Simulation summary

We ran MS0 on Ge2H6O2S (Cmcm) (-1.5% axial strain in the [010] direction) and found that its CBM effective mass is 0.80 m₀. We ran DFT-r2SCAN on CaMgTi4O10 (Amm2) (+1% uniaxial strain along [001]) (remark: doubtful) and found that its CBM effective mass is 1.37 m₀.